Calculated properties

Neutral antisite Mg on the Zn sublattice (MgZn) (14-fold site) in Zn9Cu3Mg [P-1] (supercell size: 26 atoms, reference: pure elements) was studied in vdW-DF-C09 (remark: doubtful: it includes the strain energy of another functional's geometry), where its formation energy equals -0.07 eV.

Neutral C at an interstitial site (C_i) in PtLa6Se3S2 [P-1] (supercell size: 36 atoms, reference: pure elements) was studied in vdW-DF-cx (remark: doubtful: it includes the strain energy of another functional's geometry), where its formation energy equals 1.98 eV.

A neutral O interstitial in Hg2Zn3Se2Te3 [Cm] (30-atom cell, from the pure elements) was studied in DFT (r2SCAN), where its formation energy equals -0.32 eV.

Within hybrid DFT (HSE06), a neutral vacant Au site (VAu) (site 2 of 2) in ZnAgAu2Sc2Mg2 [P-4m2] (supercell size: 32 atoms, reference: pure elements) (remark: doubtful: it includes the strain energy of another functional's geometry) is found to have a formation energy of 2.31 eV.